WC predicts that YCu₄Ga₂ (space group I4/mmm, no. 139) has a near-Fermi-level density of states (DOS, window half-width ≈ 0.2 eV) of 0.338 states/eV per atom.